DFT results

## cubic Y2O3 (Ia-3), Ti on Y's site, on the 8a site with 6 O neighbours at a mean 2.28 Å
DD-RSH-CAM results
remark: this charge state isn't settled
d$_{min}$(Ti–O), q = +1: 1.99 angstrom
Δr(Ti) from the lattice site, q = +1: 0.02 angstrom
d$_{min}$(Ti–O), q = 0: 2.14 angstrom
Δr(Ti) from the lattice site, q = 0: 0.00 angstrom
d$_{min}$(Ti–O), q = -1: 2.30 angstrom
Δr(Ti) from the lattice site, q = -1: 0.00 angstrom

## B-Ta2O5 (C2/c), interstitial Ti
r2SCAN results
remark: this charge state isn't settled
d$_{min}$(Ti–O), q = +2: 1.97 angstrom
d$_{min}$(Ti–O), q = +1: 1.98 angstrom
d$_{min}$(Ti–O), q = 0: 2.00 angstrom

## HfO2 (Pca21), interstitial Ti
HSE06 results
d$_{min}$(Ti–O), q = +4: 1.86 angstrom
d$_{min}$(Ti–O), q = +3: 1.92 angstrom
d$_{min}$(Ti–O), q = +2: 1.93 angstrom
d$_{min}$(Ti–O), q = +1: 1.96 angstrom
d$_{min}$(Ti–O), q = 0: 2.04 angstrom
d$_{min}$(Ti–O), q = -2: 2.04 angstrom

## ordered Hf$_{0.5}$Zr$_{0.5}$O$_2$ (Cmmm), Ti$_\text{Hf}$ center
HSE06 results
remark: this charge state isn't settled
d$_{min}$(Ti–O), q = -2: 2.15 angstrom
Δr(Ti) from the lattice site, q = -2: 0.00 angstrom

## ferroelectric NbLiO$_3$, Ti$_\text{Li}$ center
r2SCAN results
d$_{min}$(Ti–O), q = +3: 1.90 angstrom
Δr(Ti) from the lattice site, q = +3: 0.05 angstrom
d$_{min}$(Ti–O), q = +2: 1.96 angstrom
Δr(Ti) from the lattice site, q = +2: 0.11 angstrom
d$_{min}$(Ti–O), q = +1: 1.96 angstrom
Δr(Ti) from the lattice site, q = +1: 0.23 angstrom

## bixbyite In$_2$O$_3$ (Ia-3), Ti$_\text{i}$ center
DD-RSH-CAM results
remark: this charge state isn't settled
d$_{min}$(Ti–O), q = +4: 1.85 angstrom
d$_{min}$(Ti–O), q = +3: 1.97 angstrom

## ZrO$_2$ (Pca2$_1$), Ti$_\text{i}$ center
HSE06 results
d$_{min}$(Ti–O), q = +4: 1.88 angstrom
d$_{min}$(Ti–O), q = +3: 1.91 angstrom
d$_{min}$(Ti–O), q = +2: 1.93 angstrom
d$_{min}$(Ti–O), q = +1: 1.95 angstrom
d$_{min}$(Ti–O), q = 0: 2.03 angstrom

## YAG (Y3Al5O12) (Ia-3d), Ti on Y's site
DD-RSH-CAM results
d$_{min}$(Ti–O), q = +1: 1.96 angstrom
Δr(Ti) from the lattice site, q = +1: 0.52 angstrom
d$_{min}$(Ti–O), q = 0: 2.16 angstrom
Δr(Ti) from the lattice site, q = 0: 0.01 angstrom
d$_{min}$(Ti–O), q = -1: 2.30 angstrom
Δr(Ti) from the lattice site, q = -1: 0.01 angstrom

## α-TeO$_2$, Ti$_\text{Te}$ center
DD-RSH-CAM results
remark: this charge state isn't settled
d$_{min}$(Ti–O), q = +3: 1.67 angstrom
Δr(Ti) from the lattice site, q = +3: 0.97 angstrom
d$_{min}$(Ti–O), q = 0: 1.72 angstrom
Δr(Ti) from the lattice site, q = 0: 0.31 angstrom
d$_{min}$(Ti–O), q = -2: 1.77 angstrom
Δr(Ti) from the lattice site, q = -2: 0.47 angstrom

## ceria (CeO$_2$), Ti$_\text{Ce}$ center
HSE06 results
d$_{min}$(Ti–O), q = 0: 1.89 angstrom
Δr(Ti) from the lattice site, q = 0: 0.00 angstrom

## GaInZnO$_4$ (R3m), Ti$_\text{Zn}$ center
DD-RSH-CAM results
d$_{min}$(Ti–O), q = +2: 1.83 angstrom
Δr(Ti) from the lattice site, q = +2: 0.06 angstrom
d$_{min}$(Ti–O), q = +1: 1.91 angstrom
Δr(Ti) from the lattice site, q = +1: 0.14 angstrom

## hexagonal La$_2$O$_3$, Ti$_\text{i}$ center
HSE06 results
d$_{min}$(Ti–O), q = +4: 1.78 angstrom
d$_{min}$(Ti–O), q = +2: 2.22 angstrom
d$_{min}$(Ti–O), q = +1: 2.29 angstrom
d$_{min}$(Ti–O), q = -2: 2.20 angstrom